Simulation summary

Within r2SCAN+rVV10, the reaction Ga(OiPr)* + F* + iPrOH(g) → Ga(OiPr)2* + HF(g) at a top Ga atom (originally bonded to 3 F and 2 O) on fluorinated beta-Ga$_{2}$O$_{3}$(010), 11.6 F/nm² (periodic surface cell, 1.37 nm² in area) (remark: not checked against measurements; a state may be metastable; the surface is metastable, as it has a lower form) is found to have an energy change on ligand uptake of -0.05 eV.
Within r2SCAN on r2SCAN+rVV10 geometries, a surface Ir atom (bonded to 9 Ir, and to C of the adsorbate; 0.1 Å above the adsorbate-free surface's top heavy atom; one of 3 alike) beside intact adsorbed CF on adsorbate-free Ir (111) facet (adsorbate coverage of 0.98 per nm²) is found to have an atoms-in-molecules (AIM) charge on Ir in the ground state of 0.05 e and an atoms-in-molecules (AIM) charge on Ir with the core vacancy present and its charge counted of -0.11 e.
the gas-phase reaction SnH2(NH2Me) → SnH2 + MeNH2 was studied in PBE0-D3(BJ), where its R(Sn-N_LG) in the reactant, LG = leaving group equals 2.365 Å, its total Wiberg-Mayer bond order to the dissociating ligand equals 0.45, its relaxed force constant of the breaking bond equals 82 N/m, its Bader charge of the leaving ligand in the reactant equals 0.11 e and its electronic dissociation energy with fragments kept at their geometries in the reactant equals 111 kJ mol⁻¹.
Within CCSD(T)//ωB97X-D3(BJ), the gas-phase dissociation SH(NEtMe) → SH + NEtMe (remark: not checked against measurements) is found to have an energy required to break the bond at T = 0 K of 2.50 eV.
Within PBEsol + Boltzmann transport with a constant mean free path, famatinite Cu$_{3}$SbS$_{4}$ (I$\bar{4}$2m) (geometry optimized at the r²SCAN level) (remark: the same calculation in r2SCAN missed its lab check; it has a gap, or nearly one, in some functional, so may be no metal; the mean Hall coefficient's sign depends on the scattering that is assumed) is found to have an ordinary low-field Hall coefficient R$_{H}$ for B ∥ a at 295 K (negative for electrons) of 20.3 ×10⁻¹⁰ m³/C, a low-field ordinary Hall coefficient R$_{H}$ at 295 K for B ∥ c of -0.186 ×10⁻¹⁰ m³/C and an ordinary ⟨R$_{H}$⟩ (295 K, B → 0, orientation average) of 13.5 ×10⁻¹⁰ m³/C.
the gas-phase DI channel e⁻ + HfOF → 2e⁻ + HfO⁺ + F was studied in CCSD(T)//ωB97X-D3(BJ) (remark: not checked against measurements), where its thermodynamic threshold energy at 0 K equals 13.56 eV.
an N dangling bond (backed by two Al and one Ga) near the interface of Si$_{3}$N$_{4}$ on the polar faces of Al$_{0.25}$Ga$_{0.75}$N (0.8 Å into the Al0.25Ga0.75N from interface 2, the N face, (000-1), of Al0.25Ga0.75N against Si3N4, total charge 0, reaction: N-H + H′2 → N-H′ + HH′) was studied in HISS + transition-state theory with a kT/h prefactor (remark: one path at one site in one model; an end point may not be fully relaxed; more than one step, with one saddle converged; not checked against measurements), where its log10(k$_{forward}$ [s⁻¹]), ZPE included, at 125 °C equals 0.7 and its log10(k$_{forward}$ [s⁻¹]), ZPE included, at 400 °C equals 5.9.
the reaction MoO$_{2}$I$_{2}$* + H* → MoO$_{2}$I* + HI* on the Mo(110) surface was studied in harmonic transition-state theory on optB88-vdW//rev-vdW-DF2 (remark: the same calculation in rev-vdW-DF2 missed its lab check on barriers; a bond is so stretched that an adsorbate may be little more than its pieces; no saddle, and the path may rise further), where its 300 °C reverse rate constant per site at unit coverages, log10(k/s⁻¹) equals 11.1.
Within PBE0-D3(BJ), gaseous InCl2(OCH2CF3) is found to have a shortest In-Cl bond length (center to ligand) of 2.290 Å, a maximum In-Cl distance between the central atom and its ligands of 2.304 Å, a R(In-O), central atom-ligand of 1.993 Å, an IAO charge on the central In of 1.15 e and a Q$_{Bader}$ of the central In of 1.74 e.
the Si–Si bond-breaking reaction between HCl and the silicon model molecule SiH$_{3}$-SiH$_{3}$ in H2O solution (direct reaction with 1 M pre-associated etchant without forming an adduct, 3 extra explicit solvent waters) was studied in DLPNO-CCSD(T)/CBS//B3LYP-D4 plus ωB97M-V/SMD solvation (remark: this method missed its lab check), where its overall free-energy barrier ΔG‡ (25 °C, largest climb from the reactants or any earlier minimum) equals 137.7 kJ mol⁻¹ and its log10 of the per-bond transition state theory rate in s⁻¹ at 25 °C with 1 M preformed etchant complex equals -11.3.
Within ωB97X-D3(BJ), the reactant complex of the gas-phase ligand exchange Ru(CH3)Cp(CO)2 + AlH3 → RuH(CH3)(CO)2 + AlH2Cp (in the singlet electronic state) is found to have an Al–C separation for the bond created by the reaction of 3.08 Å and a Mayer bond order (MBO) of the Al–C bond created during the reaction of 0.08.
Within r2SCAN ΔSCF on r2SCAN+rVV10 geometries, an F atom (bonded to Ta of the surface; F-surface Ta 1.88 Å) of reacted hexafluorobutadiene (split into C4F2 (on N and Ta) and 4 × F (on Ta)) on TaN(100) (cubic, clean, distorted) (adsorbate coverage of 0.65 per nm²) (remark: not checked against measurements; the thin slab distorts; the surface is metastable, as it has a lower form; the slab is probably too thin, so it may be 0.4 eV off; other products may be lower) is found to have a F 1s BE shift (adsorbate-free surface's work function added, ref. C-bound F in C$_{4}$F$_{6}$ gas, 1.31 Å from its non-H neighbor) of -6.83 eV, an initial-state part of the F 1s shift (relative to F bonded to C in gaseous C4F6, 1.31 Å from its heavy neighbour, after adding the adsorbate-free surface's work function) of -3.48 eV and a final-state (screening) part of the F 1s shift (relative to F bonded to C in gaseous C4F6, 1.31 Å from its heavy neighbour, after adding the adsorbate-free surface's work function) of -3.35 eV.
Within DD-PBE0 on HSE06 geometries, Ga on Al's site in alpha-Al2O3 (R-3c) (charge +1, spin 1/2, about C1 symmetry, nucleus: Al with 6 O at 1.83 to 2.03 Å, 2.03 Å from the atom with the most spin) is found to have a ²⁷Al quadrupolar coupling constant of 3.86 MHz and a N↑ − N↓ in the atom's Voronoi cell of -0.005 electrons.
the dissociation of C$_{2}$H$_{5}$* into C$_{2}$H$_{4}$* and H* on Si-terminated hexagonal MoSi$_{2}$(10$\bar{1}$1) was studied in harmonic transition-state theory on rev-vdW-DF2 (remark: this method missed its lab check on barriers; the surface itself rearranges), where its log10 of the forward rate constant in s⁻¹ at 200 °C equals -0.3, its log10 of the forward rate constant in s⁻¹ at 300 °C equals 1.9, its log10 of the forward rate constant in s⁻¹ at 400 °C equals 3.4 and its 300 °C reverse rate constant per site at unit coverages, log10(k/s⁻¹) equals 0.8.
Within LDA, w-AlN:Dy with Dy at 8.33% of cation sites (fully relaxed Al$_{44}$Dy$_{4}$N$_{48}$ supercell, one special quasi-random structure) is found to have a stiffened longitudinal acoustic velocity along c of 9.34 km s⁻¹.
Within HSE06 on r2SCAN geometries, an O atom (bonded to 1 Ga and 2 Zn; 3.90 Å from the defect) at an O vacancy holding one H (charge +1; as H on metal; the missing O was bonded to 2 Ga and 1 Zn; nearest metals Ga at 1.8 Å, Zn at 2.3 Å, Ga at 2.3 Å, Zn at 3.1 Å and Ga at 3.1 Å) in amorphous In-Ga-Zn oxide (In:Ga:Zn = 1:3:6) (remark: such values missed their lab check; a learned potential made the glass; the sign means little, as η is near 1) is found to have a nuclear quadrupole coupling constant C_Q of ¹⁷O of -4.61 MHz.
Within PBEsol, the P21/c monoclinic phase of HfO$_{2}$ with Mg dopants at 3.12% of cation sites and charge-neutralizing O vacancies at 1.56% of sites (coherent with the (001) plane of the polar phase at -2% biaxial strain, in its own most stable orientation, one SQS supercell (Hf$_{31}$MgO$_{63}$)) (remark: not checked against measurements) is found to have an average clamped static dielectric constant of 17.1, a static permittivity normal to the film at fixed strain, with its long axis along the film's normal and its twofold axis in the film's plane of 14.8, an ε$_{∞}$ (mean) of 4.92, a smallest principal component of the clamped static dielectric tensor of 14.4, an intermediate principal value of the clamped static dielectric tensor of 18.0 and a largest principal low-frequency dielectric constant, clamped (fixed strain) of 18.9.
Within rev-vdW-DF2, the band of the antisymmetric C-H stretch of CH3 bonded to N (2 modes per cell) at the reacting site after the step N-H* + SiMe2(NMe2)2 → N-SiMe2(NMe2)* + HNMe2 on β-Si3N4(0001) with 6.0 NH2 and 6.0 NH per nm² (1.5 nm² cell) (remark: such values missed their lab check in r2SCAN+rVV10; the product may have lower forms) is found to have an intensity-weighted ⟨ν̃_harm⟩ of 3019 cm^-1.
Within ωB97M-V/SMD//B3LYP-D4, the Si–O bond-breaking step in the wet etching of SiO$_{2}$ (modeled by the Si(OH)$_{2}$F-OSiH$_{3}$ cluster) by aqueous HF with HCl (associative mechanism, 3 additional explicit waters, preformed etchant complex at 1 mol/L) (remark: this method missed its lab check; in ωB97M-V/SMD it lies below a neighboring minimum, so is no barrier from that side) is found to have a free energy of the third transition state (Si-O bond breaking) with respect to the isolated reactants at 25 °C of 29.8 kJ mol⁻¹.
Rh(110) with one Rh atom 4.0 Å below the surface replaced by Sb was studied in rev-vdW-DF2, where its Sb height above the topmost atoms of the clean surface equals -3.88 Å, its off-site relaxation distance of antimony equals 0.08 Å, its distance from the antimony atom to its nearest rhodium neighbor equals 2.71 Å, its partial charge on Sb from Bader analysis equals 0.77 e and its maximum displacement of the host atoms equals 0.09 Å.
Within HSE06, Sr+Ta co-substituted ZrO$_{2}$ with the tetragonal P42/nmc structure (cation-site fractions: 3.12% Sr, 6.25% Ta) (fully relaxed Zr$_{29}$Ta$_{2}$SrO$_{64}$ supercell, one special quasi-random structure) (remark: not checked against measurements; the tetragonal cell is distorted, and is tetragonal only on average) is found to have an ε$_{∞}$ (mean) of 4.71.
An O atom (bonded to 2 In and 1 Ga; 3.58 Å from the defect) at interstitial H (charge -1; as a hydroxyl; nearest metals Zn at 2.2 Å, In at 2.4 Å, In at 2.6 Å, Ga at 2.7 Å and Zn at 3.2 Å) in amorphous In-Ga-Zn oxide (In:Ga:Zn = 4:1:1) was studied in r2SCAN (remark: such values missed their lab check; a learned potential made the glass; the structure isn't a minimum in HSE06; metals trap two of the electrons, and in HSE06 such forms are almost never as stable as charge +1; includes a lasting rearrangement of the glass), where its nuclear quadrupole coupling constant C_Q of ¹⁷O equals 4.38 MHz and its quadrupolar asymmetry parameter η$_{Q}$ equals 0.34.
An In atom (with a share of the trapped electrons; neighbours O at 2.13, 2.28 and 2.31 Å; nearest metal In at 3.19 Å; 3.54 Å from the defect) at interstitial H (charge -1; as a hydroxyl; nearest metals Zn at 2.4 Å, Zn at 2.5 Å, In at 2.7 Å, In at 2.7 Å and In at 3.5 Å) in amorphous InZnO_x (In/Zn = 5/1) was studied in r2SCAN (remark: a learned potential made the glass; it may ionize in a larger cell; metals trap two of the electrons, and in HSE06 such forms are almost never as stable as charge +1; includes a lasting rearrangement of the glass), where its n$_{s}$(defect) − n$_{s}$(no defect) within the same atom's sphere equals 0.22.
a Si dangling bond (backed by two Ge and one O) with added S near the interface of HfO2/SiO2 on Si0.75Ge0.25(001) strained to Si (0.4 Å into Si$_{0.75}$Ge$_{0.25}$ from interface 4, the lower-side (001) Si$_{0.75}$Ge$_{0.25}$–SiO$_{2}$ interface) was studied in HSE06 (remark: one site in one model; the site was built around H, so may be tight; a lower structure may be missing; not checked against measurements), where its passivation reaction energy (negative if exothermic) exchanging atoms with orthorhombic S8 (Fermi level at mid-gap of Si0.75Ge0.25) equals -1.57 eV and its passivation reaction energy (negative if exothermic) from H2S, releasing H2 (Fermi level at mid-gap of Si0.75Ge0.25) equals -1.14 eV.
The reaction Cl(g) + H* → HCl(g) (abstraction by a radical) at a surface Si atom at a step's edge on H-terminated 4H-SiC(000$\bar{1}$) with bilayer steps (slab model with a 2.62 nm² lateral cell) was studied in rev-vdW-DF2//r2SCAN+rVV10 (remark: r2SCAN+rVV10 missed its lab check on barriers; a barrierless path may exist; a carrier lies partly on the slab's underside; no saddle was found; the surface has already gained unpaired spins), where its activation barrier from the adsorbed state equals 0.55 eV.
Within HSE06 on r2SCAN+rVV10 geometries, the 180° domain wall on the (100) plane in tetragonal BaTiO$_{3}$ (ε$_{11}$ = ε$_{22}$ = -1%, P ∥ x$_{3}$) (remark: not checked against measurements) is found to have an E$_{DW}$ of 16 mJ/m².
the abstraction reaction SiHCl$_{3}$ + SiH$_{3}$ → SiHCl$_{2}$ + SiH$_{3}$Cl in the gas phase was studied in transition-state theory with Eckart tunneling on CCSD(T)//ωB97X-D3(BJ) (remark: this method's rates of abstraction were about tenfold off measurements), where its base-10 logarithm of the limiting high-pressure rate constant k$_{∞}$ in cm³ molecule⁻¹ s⁻¹ at 100 °C equals -26.1, its base-10 logarithm of the limiting high-pressure rate constant k$_{∞}$ in cm³ molecule⁻¹ s⁻¹ at 200 °C equals -23.4, its base-10 logarithm of the limiting high-pressure rate constant k$_{∞}$ in cm³ molecule⁻¹ s⁻¹ at 300 °C equals -21.6 and its base-10 logarithm of the limiting high-pressure rate constant k$_{∞}$ in cm³ molecule⁻¹ s⁻¹ at 400 °C equals -20.3.
gallium-doped Al$_{0.67}$Sc$_{0.33}$N, hexagonal BN-like polymorph with planarity enforced, 8.33% cation-site doping (in-plane lattice fixed to that of wurtzite (0001) at 0% biaxial strain, one Al$_{28}$Sc$_{16}$Ga$_{4}$N$_{48}$ special quasirandom structure) was studied in r2SCAN+rVV10 (remark: not checked against measurements), where its a equals 3.266 Å and its c lattice parameter equals 4.524 Å.
An H atom (neighbours Ga at 1.64 Å (which has 3 O), Zn at 1.71 Å (3 O); nearest O at 2.72 and 2.73 Å) at an O vacancy holding two H (charge 0; as two H on metals; the missing O was bonded to 2 Ga and 1 Zn; nearest metals Ga at 1.7 Å, Zn at 2.0 Å, Ga at 2.0 Å, Ga at 3.1 Å and In at 3.4 Å) in amorphous In-Ga-Zn oxide (In:Ga:Zn = 1:3:2) was studied in r2SCAN (remark: such values missed their lab check, which had only other elements; a learned potential made the glass), where its electric quadrupole coupling constant C_Q of the ²H nucleus equals 0.098 MHz and its quadrupolar asymmetry parameter η$_{Q}$ equals 0.01.
Within HSE06 (partly with r2SCAN force constants) + T-matrix and Boltzmann transport, Ni on C's site in 3C-SiC (F-43m) (neutral, 1e20 defects/cm³, 300 K, relaxation-time approximation) (remark: the same calculation in r2SCAN missed its lab check; may not be converged in the phonon mesh; from a small supercell, whose images affect the defect strongly) is found to have a vibrational frequency below which modes carry 50% of the phonon heat flux of 1.9 THz and a MFP below which phonons contribute 50% of the lattice thermal conductivity of 970 nm.
An ordered monolayer of the thiol C6H6S (R-SH → RS* + H*, R = phenyl, H* on a surface anion) on pristine ($\bar{1}$11) facet of monoclinic-phase HfO$_{2}$ (coverage 2.29 molecules nm⁻², 1 per surface cell) was studied in rev-vdW-DF2 (remark: not checked against measurements), where its per-molecule reaction energy ΔE$_{r}$ (from the uncoated surface and gaseous reactant, ΔE$_{r}$ < 0 favorable) equals -2.01 eV and its area-normalised energy of reaction between the uncoated substrate and the vapour (negative when exothermic) equals -4.6 eV/nm².
the Σ15 (5-12)[11-2] symmetric tilt grain boundary in bcc Nb was studied in LAK + Landauer transport (remark: the same calculation in r2SCAN missed its lab check), where its ASR (area-specific resistance) equals 0.607 fΩ m², its mean electron reflection probability equals 53.3 % and its Landauer–Büttiker conductance per unit area equals 0.8789 ×10¹⁵ S/m².